Simulation summary

Within r2SCAN+rVV10, the reaction O-Hf(C5H5)(NMe2)(OH)* + H2O → O-Hf(C5H5)(OH)2* + HNMe2 (co-reactant's ligand exchange; following O-H* + HfCp(NMe2)3 → O-Hf(C5H5)(NMe2)2* + HNMe2 and then O-Hf(C5H5)(NMe2)2* + H2O → O-Hf(C5H5)(NMe2)(OH)* + HNMe2; the grafted Hf is bonded to one O of the surface) on α-cristobalite SiO2(101) with single silanols (one OH per surface Si) at 4.9 per nm² (surface supercell of 1.63 nm²) is found to have a d(Hf–O) at the TS (bond formed) of 2.24 Å, a d(H–O) at the TS (bond formed) of 1.76 Å, a d(H–N) at the TS (bond formed) of 1.55 Å, a transition-state interatomic distance of the O–H bond broken in the reaction, smaller of two values of 0.98 Å, a TS bond length of the longer of the two O–H bonds that are cleaved of 1.07 Å and a TS bond length of the Hf–N bond that is cleaved of 2.20 Å.
The reaction HfCp(OMe)3 → Hf(C5H5)(OMe)2* + OMe* (HfCp(OMe)3 = (cyclopentadienyl)trimethoxohafnium) on W native oxide, modeled as a-WO3 with 4.1 OH/nm² (supercell area of 1.46 nm²) was studied in r2SCAN+rVV10 (remark: one patch of a glass that a learned potential made; other bonds change too), where its dTS(Hf–O) of the bond formed in the reaction equals 2.19 Å, its dTS(O–W) of the bond formed in the reaction equals 1.92 Å, its dTS(Hf–O) of the bond cleaved in the reaction equals 2.74 Å and its lower bound on the saddle-point imaginary frequency equals 48 cm-1.